DFT results

[DFT (PBEsol)] Ag4Zn2Ga5 (space group C2/m), (001) surface, 6.3 Å film: work function = 4.43 eV
[DFT (PBEsol)] ordered In0.25Ga0.75Se, neutral vacant indium site in a sheet, supercell size: 32 atoms (remark: doubtful): work function = 5.74 eV
[r2SCAN-L] AlY(110) surface (space group Pm-3m, No. 221), 10.1 Å thick film: work function = 3.30 eV
[HSE06 hybrid DFT] Ta3NbC (space group C2/m), (110) surface, 6.3 Å film: work function = 3.51 eV